First-principles data

| crystal | system | functional | remark | result |
|---|---|---|---|---|
| a-InGaZnO4 (cooling rate 3 K/ps) | Ga atom (bonded to 5 O; 3.78 Å from the defect) at an O vacancy holding two H (charge +2; as one H on metal and a hydroxyl; the missing O was bonded to 1 In, 1 Ga and 2 Zn; nearest metals Ga at 1.9 Å, Zn at 2.1 Å, Zn at 2.5 Å, In at 2.6 Å and Ga at 3.5 Å) | HSE06 on r2SCAN geometries | such values missed their lab check; a learned potential made the glass; includes a lasting rearrangement of the glass | gallium-71 quadrupolar coupling C_Q -17.7 MHz |
| antiperovskite InTi3C | r²SCAN geometry | PBEsol + Boltzmann transport with a constant relaxation time | the same calculation in r2SCAN missed its lab check on Hall coefficients for a constant mean free path | ordinary RH (295 K, B → 0) 1.87 ×10⁻¹⁰ m³/C |
| gaseous ZnF2 | name: zinc difluoride | PBE0-D3(BJ)//ωB97X-D3(BJ) | not checked against measurements | adiabatic ionization energy 13.18 eV; vertical EA 0.41 eV; adiabatic electron affinity EA_ad 0.95 eV; vertical detachment energy (VDE) of the anion 2.19 eV |
| t-phase Hf0.5Zr0.5O2 (P42/nmc) doped with 6.25% Gd (cation-site basis) and 3.12% F (anion-site basis) | σ = 0, single SQS configuration, Hf15Zr15Gd2O62F2 | HSE06 hybrid DFT | the same calculation in r2SCAN+rVV10 missed its lab check; the tetragonal cell is distorted, and is tetragonal only on average | orientationally averaged static dielectric constant, clamped cell 34.9; lowest principal clamped static permittivity ε^S 20.1; ε2^S (static, ε1^S ≤ ε2^S ≤ ε3^S, principal values) 34.4; highest principal component of the static clamped-strain permittivity 50.1 |